With HSE06, we obtain for a neutral N(i) center in Ti8N3O (C2/m) (36-atom cell, chemical potentials of the pure elements) (remark: doubtful: it includes the strain energy of another functional's geometry) a formation energy of -3.31 eV.

With r²SCAN+rVV10, we obtain for a Cl(S) center (next to 3 In and 1 Mg) in MgMnIn4S8 (R3m) (sublattice concentration 1/16) (remark: not the ground state; doubtful: the moment doesn't fit the electron count, so bands are partly filled on this k-mesh) a calculated widest gap near the Fermi level of 0.225 eV and a calculated gap between filled and empty levels of 0.000 eV.

Calculations on an Au(Ag) center in Ag3Sn (Pm-3m) (sublattice concentration 1/24) with r²SCAN (remark: doubtful) yield a density of states within about 0.4 eV of the Fermi level of 0.275 states/eV per atom.

Calculations on a vanadium substitutional on Nb (next to 13 Nb and 1 Pd) in Nb2Pd (P4/nmm) (sublattice concentration 1/16) with HSE06 yield a density of states within about 0.4 eV of the Fermi level of 0.632 states/eV per atom.

Calculations on Ta2WVS8 (P3m1) with PBEsol yield a density of states within about 0.4 eV of the Fermi level of 0.439 states/eV per atom, a spin polarisation near the Fermi level of -10.62 % and a largest spin moment on one atom of 1.122 μB.

With r²SCAN+SOC, we obtain for Ga substituting for Si in Ti2RhSi2 (P4/mbm) (1 in 12) a density of states within about 0.4 eV of the Fermi level of 0.515 states/eV per atom.

With r²SCAN, we obtain for the (11-20) surface of Sr3Bi2 (P-3m1) (14.1 Å film) a surface energy of 0.54 J/m2.

Calculations on a Se(Te) center (next to 3 Sb) in BiSb2Te3 (P-3m1) (sublattice concentration 1/24) with r²SCAN+D3(BJ) yield a substitution energy of -0.12 eV.

With rev-vdW-DF2, we obtain for a neutral Se vacancy in W2SSeTe2 (P3m1) (24-atom cell) a calculated widest gap near the Fermi level of 0.337 eV and a calculated gap between filled and empty levels of 0.337 eV.

With r²SCAN, we obtain for Ti4C2AsSe (P-6m2) a lattice constant a of 3.243 Å and a lattice constant c of 11.75 Å.

Calculations on NaLiPdZnO4 (P2/m) with LDA (remark: doubtful: it includes the strain energy of another functional's geometry) yield a formation energy of -1.44 eV/atom.

With SG4, we obtain for a Ti3GaO(110) slab (Cmcm) (8.9 Å thick film) a density of states within about 0.2 eV of the Fermi level of 1.030 states/eV per atom.

Calculations on MgCd4S3Te2 (I-4m2) with PBE0+SOC yield a calculated widest gap near the Fermi level of 2.163 eV and a calculated gap between filled and empty levels of 2.163 eV.

With optB88-vdW, we obtain for the (001) surface of NaMoF6 (Fm-3m) (12.5 Å film) (remark: doubtful: it includes the strain energy of another functional's geometry) a surface energy of 0.18 J/m2.

Calculations on Y2Ru3Co (R-3m) with PBEsol yield a density of states within about 0.4 eV of the Fermi level of 1.127 states/eV per atom, a spin polarisation near the Fermi level of -19.65 % and a largest spin moment on one atom of 0.742 μB.

Calculations on a Pd2Bi(10-10) slab (P-62m) (13.3 Å thick film) with HSE06 yield a calculated band gap of 0.00 eV. When bulk Pd2Bi (phase not stated) is measured, the band gap is 0 eV (a metal, no gap).